Computed values

| Compound | Symmetry | System | Method | Remark | Effective phonon energy (charge +4, along the +4/+3 configuration coordinate) [meV] | Relaxation energy (charge +3, from the geometry of charge +4) [eV] | Huang Rhys factor (charge +3, from the geometry of charge +4) | Effective phonon energy (charge +3, along the +4/+3 configuration coordinate) [meV] | Emission width at 0 K (electron capture at charge +4) [eV] |
|---|---|---|---|---|---|---|---|---|---|
| monoclinic zirconia | P21/c | point defect N_{i}, N↑ − N↓ equivalent to 1 μB at q = +4 and 0 μB at q = +3, higher-lying local minimum at q = +4 | DD-r2SCAN | one charge is never the lowest (negative U); such values missed their lab check | 33 | 1.35 | 32 | 37 | 0.59 |